A selenium-for-tellurium substitution (site 1 of 3) in trigonal Hf2TiTe6 [No. 164] (on 1 of 24 sublattice sites) was studied in MACE-MPA-0 (machine-learned potential) (remark: doubtful: it includes the strain energy of another functional's geometry), where its substitutional energy equals -0.77 eV. An indium-for-germanium substitution (site 3 of 4) in tetragonal ordered Ge0.7Si0.3 [No. 119] (on 1 of 21 sublattice sites) was studied in r2SCAN+rVV10 (remark: doubtful: it includes the strain energy of another functional's geometry), where its substitutional energy equals 0.87 eV. A phosphorus-for-selenium substitution in rhombohedral Ni3InSnSe2 [No. 166] (on 1 of 8 sublattice sites) was studied in PBEsol, where its substitutional energy equals -0.11 eV. A copper-for-molybdenum substitution in trigonal dimolybdenum carbide (Mo2C) [No. 162] (on 1 of 18 sublattice sites) was studied in optB88-vdW (remark: doubtful: it includes the strain energy of another functional's geometry), where its substitutional energy equals 1.31 eV. Within PBEsol, a bismuth-for-silicon substitution (site 1 of 2) in tetragonal ordered Ge0.6Si0.4 [No. 119] (on 1 of 20 sublattice sites) is found to have a substitutional energy of 1.34 eV. Within PET-OMat-S (machine-learned potential), P substituting for Se (site 1 of 2) in Pb8S5Se3 [P2/m] (1 in 6) is found to have a substitutional energy of 1.62 eV. Within r2SCAN+SOC, an yttrium-for-lanthanum substitution in orthorhombic LaTa2N4 [No. 63] (on 1 of 6 sublattice sites) (remark: doubtful: it includes the strain energy of another functional's geometry) is found to have a substitutional energy of -0.49 eV. Within MACE-MPA-0 (machine-learned potential), Ba substituting for Rb in RbK4CuO2Se [P4/mmm] (1 in 4) is found to have a substitutional energy of -0.95 eV. A zinc-for-gallium substitution (site 1 of 6) in rhombohedral InGa6P7 [No. 160] (on 1 of 18 sublattice sites) was studied in MACE-MPA-0 (machine-learned potential), where its substitutional energy equals 0.11 eV. Within MS-B86bl, Rh substituting for Nb in 2H-NbS2 [P63/mmc] (1 in 8) (remark: doubtful: it includes the strain energy of another functional's geometry) is found to have a substitutional energy of 1.63 eV. Within PET-OMAD-S (machine-learned potential), Ga substituting for B (6-fold site) in Ru2B3 [P63/mmc] (1 in 24) is found to have a substitutional energy of 1.87 eV. Within MACE-MPA-0 (machine-learned potential), an iron-for-rhodium substitution in cubic TiIr6Rh [No. 225] (on 1 of 4 sublattice sites) is found to have a substitutional energy of 0.10 eV. Within SevenNet-l3i5 (machine-learned potential), an aluminum-for-magnesium substitution in orthorhombic ordered Mg0.2Zn0.8S0.8Se0.2 [No. 44] (on 1 of 5 sublattice sites) is found to have a substitutional energy of 0.64 eV. Within r2SCAN+D4, a tellurium-for-iodine substitution (2-fold site) in monoclinic Cd3SbClI2 [No. 6] (on 1 of 8 sublattice sites) (remark: doubtful: it includes the strain energy of another functional's geometry) is found to have a substitutional energy of 1.61 eV. Ga substituting for Zn (next to 3 Se and 1 Te) in Zn5Se4Te [Cm] (1 in 15) was studied in PBEsol, where its substitutional energy equals 1.22 eV. A germanium-for-aluminum substitution (site 1 of 2) in monoclinic ordered In0.75Al0.25As [No. 6] (on 1 of 4 sublattice sites) was studied in PBEsol (remark: doubtful), where its substitutional energy equals 1.07 eV.